DFT results

Na<sub>4</sub>ZnHg<sub>3</sub>As<sub>4</sub> [I-42m, No. 121] / r2SCAN+SOC (remark: doubtful: it includes the strain energy of another functional's geometry) / energy of mixing from NaZnAs and NaHgAs in the P4/nmm structure: 9.904 meV/atom